Simulation summary

- amorphous HfO2 with 6.7 OH per nm², reaction HexSH → C6H13S* + H* (by S-H scission; HexSH = hexanethiol), 1.19 nm² cell: r2SCAN+rVV10 (remark: this method missed its lab check on barriers; one patch of a glass that a learned potential made; other bonds change too) activation barrier relative to the adsorbed state 0.34 eV, apparent barrier (transition state vs. separated reactants) -0.90 eV
- TiN(111) covered by a complete O layer continuing the N sublattice, with H on one third of the O atoms, reaction RuCp2 → C10H9Ru* + H* (by C-H scission; RuCp2 = bis(cyclopentadienyl)ruthenium), slab cell with a surface area of 0.93 nm²: RPBE//r2SCAN+rVV10 (remark: r2SCAN+rVV10 missed its lab check on barriers; a structure isn't fully relaxed) activation barrier relative to the adsorbed state 3.92 eV, apparent barrier (transition state vs. separated reactants) 4.05 eV
- a-SiO2 surface covered with fluorine at 4.1 atoms/nm², reaction HfCl4 → HfCl3* + Cl* (opening one of the surface's Si-O bonds), slab cell with a surface area of 1.45 nm²: ωB97M-V//r2SCAN+rVV10 (remark: r2SCAN+rVV10 missed its lab check on barriers; one patch of a glass that a learned potential made; the slab has a lower form) activation barrier relative to the adsorbed state 1.14 eV, apparent barrier (transition state vs. separated reactants) 0.47 eV
- clean (111) facet of Cu, reaction [C2F3O2]* + Hf(NMe2)4 → NMe2* + [C2F3O2]Hf(NMe2)3* (Hf(NMe2)4 = tetrakis(dimethylamido)hafnium) at a full inhibitor layer of CF3COOH (bound by CF3COOH → C2O2F3* + ½ H2; 6.1 per nm²), slab cell with a surface area of 1.48 nm²: r2SCAN+rVV10 (remark: not checked against measurements; a lower path may exist; from a constrained structure, not a true saddle; the adsorbed precursor is ionized, so this holds only at about one per cell) activation barrier relative to the adsorbed state 4.68 eV
- bare germanium (001) wafer surface, 2×1 reconstructed, reaction Si2H6(g) → Si2H5* + H* (dissociative adsorption; Si2H5 goes to the Ge atom and H to the Ga atom) at the two atoms of one dimer (bare Ge and bare Ga), lateral cell area of 2.56 nm²: r2SCAN+rVV10 (remark: this method missed its lab check on barriers) E_a from the adsorbed state 0.68 eV, apparent activation energy (TS relative to the separated reactants) 0.12 eV, reverse barrier 1.31 eV, overall activation energy, largest rise from any state to a later one 0.68 eV
- clean (0001) facet of Ru, reaction Hf(OtBu)4 → C16H35HfO4* + H* (by C-H scission; Hf(OtBu)4 = tetrakis(tert-butoxo)hafnium), slab cell with a surface area of 1.57 nm²: optB88-vdW//r2SCAN+rVV10 (remark: r2SCAN+rVV10 missed its lab check on barriers) activation barrier relative to the adsorbed state 0.66 eV, apparent barrier (transition state vs. separated reactants) -1.72 eV
- (110) surface of niobium carrying 3.3 F per nm² on the terrace, etch step *NbOF2 + *F → NbOF3(g) (the Nb is an adatom, and takes F from the terrace), A = 1.23 nm² per surface cell: r2SCAN+rVV10 (remark: not checked against measurements; its electronic state is in doubt) energy barrier 0.66 eV, reverse reaction barrier with the products still adsorbed 0.21 eV, overall activation energy with desorption included, taken as the largest climb from any state to a later one 3.91 eV
- otherwise H-saturated Si(001)(2×1) containing SB steps without rebonding, reaction C2H2(g) → C2H2* (addition to dangling bonds; one C atom bonds to each site) at two neighbouring atoms of a step's edge (bare Si and bare Si), lateral cell area of 4.73 nm²: rev-vdW-DF2//r2SCAN+rVV10 (remark: r2SCAN+rVV10 missed its lab check on barriers; a spin crossing wasn't calculated) E_a from the adsorbed state -0.08 eV, apparent activation energy (TS relative to the separated reactants) -0.97 eV, reverse barrier 2.35 eV, overall activation energy, largest rise from any state to a later one 0.00 eV